Formula	Space group	Case	measured	Theory	Result
Sr2Ni5Zn5	Pmmm	(120) surface, no spin	-	r²SCAN	specific surface energy 1.21 J m-2
CsRb2Au7	Amm2	-	-	r2SCAN, from the optical spectrum	plasma frequency of the Drude term 3.18 eV
YBi3Te6	R3m	-	-	AMSET without the carriers' screening of phonons (r2SCAN's bands fitted to HSE06's, with spin-orbit coupling)	POP share of the total electron scattering rate at 600 K (pure crystal) 91 %; AMSET n-type PF_best/PF_worst at 600 K and the optimal doping for the best axis 25.1; AMSET power factor at 600 K and optimal electron doping along the most favourable axis 16.6 μW/(cm K²); electrical conductivity σ calculated with AMSET for 10¹⁹ cm⁻³ electron doping at 600 K 121 S/cm; AMSET-calculated mobility at 600 K for an electron concentration of 10¹⁹ cm⁻³ 52 cm²/Vs
scheelite-type PWO	I41/a	-	-	r2SCANh	total magnetic moment per atom 0.00 μB/atom
Tl2Ti4O9	C2/m	-	-	r²SCAN	ion-clamped dielectric constant (r²SCAN) 5.23
CaVO2	R-3m	-	-	r2SCAN+U	total magnetic moment per atom 0.00 μB/atom
BaAg8Al4	I4/mmm	-	-	r²SCAN	mass density 7.53 g/cc; formation energy with respect to competing phases 33 meV atom⁻¹; atomization energy per atom 3.17 eV atom⁻¹; DOS at the Fermi level 0.33 per eV per atom
Bi2Ti2O7 (bismuth pyrotitanate)	Fd-3m	-	band gap = 2.8 eV (pyrochlore, approximate)	HSE	calculated min. direct gap 3.92 eV; mass density 7.63 g/cc; formation energy with respect to competing phases 60 meV atom⁻¹
Pd3S4	Fd-3m	-	-	G0W0 from r2SCAN	electron λ_inel (5 eV, G₀W₀) 2.12 nm; τh at 2 eV (G₀W₀) 5.0 fs; G0W0 hole inelastic mean free path at 2 eV 1.5 nm
MgZnTe2	P-4m2	-	-	r2SCAN+rVV10	compression modulus 45 GPa
As2SeS2	R-3m	-	-	HSE06+D3	E_f -0.04 eV atom⁻¹
CuSbAs2	I-42d	-	-	r²SCAN	mass density 5.76 g/cc; formation energy with respect to competing phases 49 meV atom⁻¹; atomization energy per atom 3.00 eV atom⁻¹; DOS at the Fermi level 0.09 per eV per atom
Ir3Zn	Imm2	-	-	r²SCAN	E_f -0.12 eV atom⁻¹
YAgIn2	I4/mmm	-	-	r²SCAN	calculated VBM–CBM gap 0.00 eV
CaCo2O4	Pnma	-	-	r²SCAN	lattice thermal conductivity along the a axis at 300 K from the Boltzmann transport equation with r2SCAN 18.23 W/(m K); lattice thermal conductivity along the b axis at 300 K (BTE, r2SCAN) 49.36 W/(m K); lattice thermal conductivity along the c axis at 300 K (BTE, r2SCAN) 19.14 W/(m K); phonon mean free path at 50% cumulative lattice thermal conductivity at 300 K (BTE, r2SCAN) 57.7 nm; isotopically pure average lattice thermal conductivity at 300 K (r2SCAN, BTE) 29.31 W/(m K); τ_4ph⁻¹/τ_tot⁻¹ for heat-carrying modes (r2SCAN-BTE, T = 300 K) 2.8 %
Ba2ZnSb2	Ibam	-	-	strained cells' levels (r2SCAN, without spin-orbit coupling)	deformation potential constant E1 for electrons 2.0 eV
Sc2Co3Ga5	Ibam	-	-	r²SCAN	total magnetic moment per atom 0.00 μB/atom
Y2CuTe	Cmcm	-	-	r²SCAN	phonon mean free path at 50% cumulative lattice thermal conductivity at 300 K (BTE, r2SCAN) 10.2 nm; τ_4ph⁻¹/τ_tot⁻¹ for heat-carrying modes (r2SCAN-BTE, T = 300 K) 10.2 %
rock-salt CdS	Fm-3m	-	-	strained cells' stresses (r2SCAN+rVV10)	longitudinal elastic modulus (AMSET input) 140 GPa
Ag2CrO2	P-3m1	-	-	HSE	maximum on-site magnetic moment 2.42 μ_B; net magnetization 0.50 T; FM stabilisation energy against the most favourable competing order 7 meV per magnetic atom
Sc5N4	C2/m	-	-	r²SCAN	E_f -1.96 eV atom⁻¹
YFe4Al	F-43m	(100) surface plane	-	r²SCAN	specific surface energy 1.76 J m-2
Ca8Fe3N8	C2/m	-	-	r²SCAN	G 48 GPa; Young's modulus 122 GPa
Na2MgSnTe4	C2	-	-	G0W0 from r2SCAN	calculated G₀W₀ quasiparticle gap to which the spectrum is aligned 2.20 eV; calculated G0W0 band gap 2.20 eV